Simulation summary

Calculations on the O knock-on in IGZO (InGaZnO₄) (layered, Ga/Zn-ordered structure, axes b < a < c, bonded to 2 Ga and 2 Zn, 182-atom cell at 0 K, kicked about 3° off the line of one of its bonds, towards that neighbour, 3° from pointing at a bonded neighbour, 82° from the c axis, on a line that passes 0.1 Å from the Ga atom 1.9 Å ahead, one trajectory after a recoil of 35.7 eV) with r2SCAN molecular dynamics (remark: may be off, as a trajectory didn't conserve energy well) yield a closest In-In approach in the cell of 3.06 Å, a closest In-O approach in the cell of 1.89 Å, a closest In-Zn approach in the cell of 2.47 Å, a closest O-O approach in the cell of 1.38 Å, a closest O-Zn approach in the cell of 1.52 Å and a closest Zn-Zn approach in the cell of 2.65 Å.